Calculated properties

Within HISS, a Ge dangling bond (backed by two Si and one Ge) with added NH2 near the interface of SiO2 on relaxed Si0.5Ge0.5(001) (0.9 Å deep in Si0.5Ge0.5, measured from interface 1) (remark: one site in one model; the site was built around H, so may be tight; a lower structure may be missing; the passivant also bonds to other atoms; its rebonding leaves an atom further out short of a bond; not checked against measurements) is found to have a binding energy (positive if bound) relative to a free NH2 radical (charge +1 before and after) of 3.56 eV and a binding energy (positive if bound) relative to a free NH2 radical (Fermi level at the VBM of Si0.5Ge0.5) of 3.25 eV. Within PBEsol ΔSCF on r2SCAN+rVV10 geometries, a surface O atom (bonded to Si, and to Sn of the adsorbate; 0.4 Å below the adsorbate-free surface's top heavy atom) beside the adsorbed product of the step O-H* + Sn(tBu)(NMe2)3 → O-Sn(tBu)(NMe2)2* + HNMe2 on SiO2(101) (α-cristobalite, single SiOH: 4.9 nm⁻²) (at a coverage of 0.61/nm²) (remark: its lab check passed, but had no case like this; the product may have lower forms) is found to have a core-level O 1s binding energy (from the vacuum level of the adsorbate-free surface, calibrated to one measured line) of 536.80 eV and a core-level O 1s binding-energy shift (relative to the substrate's own line) of -1.14 eV. An F atom (bonded to Al of the surface) of reacted F2 (split into 2 × F (on Al)) on bare AlN(10-10) (coverage 1.08 per nm²) was studied in r2SCAN+rVV10 (remark: other products may be lower), where its bond length F-Al (to the surface) equals 1.67 Å and its height above the adsorbate-free surface's top heavy atom equals 1.6 Å. The reaction Ti* + GeCl4(g) → [1 Ge in Ti's place]* + TiCl4(g) at a top Ti atom (originally bonded to 5 O) on (110)-oriented rutile TiO2 with a bare surface (1.15 nm^2 surface supercell) was studied in ωB97M-V//r2SCAN+rVV10 (remark: not checked against measurements; sensitive to the slab's thickness), where its reaction energy of the conversion equals 1.14 eV. Within DD-PBE0 + transition-state theory with r2SCAN prefactors, fluorine interstitial (F_i) in a-In-Ga-Zn-O with In:Ga:Zn = 2:1:3 (mean of the values at the individual sites) (remark: a learned potential made the glass; not checked against measurements; a lower hop is often missed; one hop doesn't show how mobile it is) is found to have a log10 of the lowest-barrier hop's rate per second (charge -1, F moves to another place, at 100 °C) of 0.3, a log10 of the lowest-barrier hop's rate per second (charge -1, F moves to another place, at 250 °C) of 3.9 and a log10 of the lowest-barrier hop's rate per second (charge -1, F moves to another place, at 400 °C) of 5.9. Within r2SCAN, a Si dangling bond (backed by three O) with added CH3 near the interface of SiO2 on Si0.75Ge0.25(110) strained to Si (4.3 Å deep in a-SiO2, measured from interface 2) (remark: one site in one model; the site was built around H, so may be tight; a lower structure may be missing; not checked against measurements) is found to have a binding energy (positive if bound) relative to a free CH3 radical (charge 0 before and after) of 3.95 eV, a binding energy (positive if bound) relative to a free CH3 radical (Fermi level at the VBM of Si0.75Ge0.25) of 3.65 eV, a binding energy (positive if bound) relative to a free CH3 radical (Fermi level at mid-gap of Si0.75Ge0.25) of 3.93 eV and a binding energy (positive if bound) relative to a free CH3 radical (Fermi level at the CBM of Si0.75Ge0.25) of 3.95 eV. Within HSE06-D3(BJ)//r2SCAN+rVV10, a neutral Bi atom on Si's site in Br/Si(001)-(2×1) (periodic surface cell, 2.36 nm²) (remark: r2SCAN+rVV10 missed its lab check; its electronic state is in doubt) is found to have a segregation energy from the ninth atomic layer to the top atomic layer (negative if favourable) of -0.41 eV, a segregation energy from the ninth atomic layer to the second atomic layer (negative if favourable) of -0.22 eV, a segregation energy from the ninth atomic layer to the third atomic layer (between the dimer rows) (negative if favourable) of -0.14 eV, a segregation energy from the ninth atomic layer to the third atomic layer (under a dimer row) (negative if favourable) of 0.05 eV, a segregation energy from the ninth atomic layer to the fourth atomic layer (between the dimer rows) (negative if favourable) of -0.18 eV and a segregation energy from the ninth atomic layer to the fourth atomic layer (under a dimer row) (negative if favourable) of 0.11 eV. Within r2SCAN, tungsten substituting for nickel at the Σ9 (221)[1-10] symmetric tilt grain boundary in CsCl-type NiAl (segregation site: most compressed Ni, boundary area per solute atom = 0.74 nm²) (remark: not checked against measurements) is found to have a segregation energy from a substitutional site in bulk NiAl (negative if bound) of 0.29 eV. Within DD-PBE0 on HSE06 geometries, iridium replacing silicon (Ir_Si) in zinc-blende Si0.5Ge0.5 (an ordered alloy, charge 0, spin 1/2, about C3v symmetry, nucleus: Ge with 1 Ir at 2.39 Å and 3 Si at 2.39 Å, 2.39 Å from the atom with the most spin) (remark: rough, as it's sensitive to the k-mesh; the isotropic part lacks core polarization) is found to have an isotropic ⁷³Ge hyperfine coupling a of -21.6 MHz and an axial ⁷³Ge hyperfine coupling b (A∥ = a + 2b) of -7.52 MHz. Within harmonic transition-state theory on optB88-vdW//rev-vdW-DF2, the reaction Co(tmeda)Cl2* → Co(tmeda)Cl* + Cl* on Si-terminated CoSi2(111) precovered with 6.1 Co per nm² (1.49 nm² cell, tmeda: tetramethylethylenediamine) (remark: the same calculation in rev-vdW-DF2 missed its lab check on clean surfaces' barriers; the saddle has no imaginary mode on a rigid slab; may be too fast, as any rise to the separated fragments isn't counted) is found to have a log10 of the reaction probability per collision from the gas (300 °C) of 0.0. Within B3LYP-D4/C-PCM, the aqueous HO2⁻ etch step that breaks the Si-O bond of the SiO2 model cluster Si(OSiH3)2(OH)-OH but not the etchant's O-O bond (explicit solvation by 3 further H2O, 1 mol dm⁻³ etchant, by an associative mechanism) (remark: this method missed its lab check) is found to have a Gibbs energy rise at 25 °C (between the two points that set ωB97M-V's barrier) of 81.1 kJ/mol. thermal ALD of Cu on Cu(111) from Cu(acac)2, then N2O (doses: 10 Pa for 2 s then 100 Pa for 10 s, with 5 s purges, acac: acetylacetonate) was studied in a mean-field microkinetic model on rev-vdW-DF2 (worse than guessing on published processes) (remark: this model missed its lab check; the precursor already loosens a ligand as it lands; the model has no sink for the precursor's carbon, so any that stays limits growth; saturation is unsure, as dense layers rebuild the surface; self-limited growth), where its net Cu growth per cycle (300 °C) equals 9.8 atoms/nm².